[RPBE//rev-vdW-DF2] reaction RuCp(CO)2* → RuCp(CO)* + CO* on Ru(0001) (remark: this method puts whole depositions too far uphill): reaction energy with each species adsorbed separately = -0.36 eV
[RPBE-D3//r2SCAN+rVV10] SiH2(NEt2)2 adsorbed on bare α-quartz SiO2(0001), closed by siloxane bridges, not dissociated, surface concentration 0.70E14 cm-2 (remark: not checked against measurements): E_slab+ads − E_slab − E_ads,free = -0.61 eV
[LAK ΔSCF on r2SCAN geometries] amorphous In-Ga-Zn-O (In:Ga:Zn = 3:1:1), In atom (with a share of the trapped electrons; neighbours O at 2.14, 2.15, 2.31 and 2.33 Å; nearest metal In at 3.04 Å; 2.55 Å from the defect) at interstitial H (charge -1; as a hydroxyl; nearest metals In at 2.5 Å, In at 2.6 Å, In at 2.7 Å, Zn at 2.8 Å and In at 2.8 Å) (remark: not checked against measurements; a learned potential made the glass; metals trap two of the electrons, and in HSE06 such forms are almost never as stable as charge +1; includes a lasting rearrangement of the glass; without the cell's charged background, about 0.2 eV higher per unit of positive charge): E_B(In 3d) − ⟨E_B(In 3d, defect-free film)⟩ = -0.40 eV
[PBE0-D3(BJ)/SMD//B3LYP-D4 with no outer waters] the aqueous conversion of [Sr(HPO4)(H2O)7] (square antiprismatic, singlet, ligand bound by 1 phosphoryl O, protonated at phosphoryl O) to [Sr(HPO4)(H2O)6] (dodecahedral, singlet, ligand bound by 2 phosphoryl O, protonated at phosphoryl O), balanced by liquid water; ligand, in any protonation state: phosphate (remark: not checked against measurements): Gibbs energy change under standard-state conditions at 25 °C = 4.1 kJ mol⁻¹